Calculated properties

[r2SCAN disordered spins] Fe2ScSi2 (I4/mmm, No. 139), transition: Curie: TC^MFA (disordered spins) = 1290 K